{"formula": "alpha-Ga2O3", "sg": "R-3c", "case": "Mg interstitial (Mg_i), charge state +2, free-carrier scattering neglected, defect concentration 1 × 10²⁰ cm⁻³", "xc": "HSE06 (partly with r2SCAN force constants) + T-matrix and Boltzmann transport", "remark": "the same calculation in r2SCAN missed its lab check on dopants that give free carriers; the defect's scattering is probably a little low", "average rate of phonon scattering by defects at 1.5 THz [ns⁻¹]": 4.7, "average rate of phonon scattering by defects at 2 THz [ns⁻¹]": 17, "average rate of phonon scattering by defects at 3 THz [ns⁻¹]": 150, "average rate of phonon scattering by defects at 4 THz [ns⁻¹]": 150, "average rate of phonon scattering by defects at 6 THz [ns⁻¹]": 130, "average rate of phonon scattering by defects at 8 THz [ns⁻¹]": 190}
{"formula": "wurtzite AlN", "sg": "P63mc", "case": "Fe interstitial (Fe_i), charge state +3, 1 unpaired electron, free-carrier scattering neglected, defect concentration 1 × 10²⁰ cm⁻³", "xc": "HSE06 (partly with r2SCAN force constants) + T-matrix and Boltzmann transport", "remark": "the same calculation in r2SCAN missed its lab check on dopants that give free carriers; the defect's scattering is probably a little low; leaves out scattering by the defect's spin or reorientation", "average rate of phonon scattering by defects at 2 THz [ns⁻¹]": 0.82, "average rate of phonon scattering by defects at 3 THz [ns⁻¹]": 4.8, "average rate of phonon scattering by defects at 4 THz [ns⁻¹]": 17, "average rate of phonon scattering by defects at 6 THz [ns⁻¹]": 170, "average rate of phonon scattering by defects at 8 THz [ns⁻¹]": 140, "average rate of phonon scattering by defects at 12 THz [ns⁻¹]": 220}
{"formula": "ZnInGaO4", "sg": "R3m", "case": "substitutional Sn impurity at the Zn site (Sn_Zn), ordered model, q = +2, n_def = 1×10²⁰ cm⁻³, without phonon-carrier scattering", "xc": "HSE06 (partly with r2SCAN force constants) + T-matrix and Boltzmann transport", "remark": "the same calculation in r2SCAN missed its lab check on dopants that give free carriers; the defect's scattering is probably a little low; the real, disordered material conducts heat much less well", "average rate of phonon scattering by defects at 0.5 THz [ns⁻¹]": 0.011, "average rate of phonon scattering by defects at 1 THz [ns⁻¹]": 0.22}
{"formula": "diamond cubic Si", "case": "Co interstitial (Co_i), 1 × 10^20 defects per cm^3, each with charge +1 and 2 unpaired electrons, no phonon scattering by free carriers", "xc": "r2SCAN + T-matrix and Boltzmann transport", "remark": "this method missed its lab check on dopants that give free carriers; leaves out scattering by the defect's spin or reorientation", "average rate of phonon scattering by defects at 1 THz [ns⁻¹]": 0.13, "average rate of phonon scattering by defects at 1.5 THz [ns⁻¹]": 0.86, "average rate of phonon scattering by defects at 2 THz [ns⁻¹]": 3.9, "average rate of phonon scattering by defects at 3 THz [ns⁻¹]": 76, "average rate of phonon scattering by defects at 4 THz [ns⁻¹]": 100, "average rate of phonon scattering by defects at 6 THz [ns⁻¹]": 56}
{"formula": "wurtzite BeO", "sg": "P63mc", "case": "La on Be's site, charge +1, no free-carrier scattering, 1e20 defects/cm³", "xc": "HSE06 (partly with r2SCAN force constants) + T-matrix and Boltzmann transport", "remark": "the same calculation in r2SCAN missed its lab check on dopants that give free carriers; the defect's scattering is probably a little low", "average rate of phonon scattering by defects at 3 THz [ns⁻¹]": 440, "average rate of phonon scattering by defects at 4 THz [ns⁻¹]": 220, "average rate of phonon scattering by defects at 6 THz [ns⁻¹]": 68, "average rate of phonon scattering by defects at 8 THz [ns⁻¹]": 89, "average rate of phonon scattering by defects at 12 THz [ns⁻¹]": 160, "average rate of phonon scattering by defects at 16 THz [ns⁻¹]": 190}
{"formula": "rutile SnO2", "sg": "P42/mnm", "case": "Mn on Sn's site, neutral, 3 unpaired electrons, 1e20 defects/cm³", "xc": "HSE06 (partly with r2SCAN force constants) + T-matrix and Boltzmann transport", "remark": "the same calculation in r2SCAN missed its lab check; leaves out scattering by the defect's spin or reorientation", "average rate of phonon scattering by defects at 1.5 THz [ns⁻¹]": 0.37, "average rate of phonon scattering by defects at 2 THz [ns⁻¹]": 1.3, "average rate of phonon scattering by defects at 3 THz [ns⁻¹]": 12, "average rate of phonon scattering by defects at 4 THz [ns⁻¹]": 36, "average rate of phonon scattering by defects at 6 THz [ns⁻¹]": 65, "average rate of phonon scattering by defects at 8 THz [ns⁻¹]": 70}
{"formula": "zincite (ZnO)", "case": "C interstitial (C_i), charge state +1, 1 unpaired electron, free-carrier scattering neglected, defect concentration 1 × 10²⁰ cm⁻³", "xc": "r2SCAN + T-matrix and Boltzmann transport", "remark": "this method missed its lab check on dopants that give free carriers; the defect's scattering is probably a little low; leaves out scattering by the defect's spin or reorientation; the longest shear waves are probably too slow; rough, as an atom is too loosely held to be harmonic", "average rate of phonon scattering by defects at 0.5 THz [ns⁻¹]": 0.084, "average rate of phonon scattering by defects at 1 THz [ns⁻¹]": 0.97}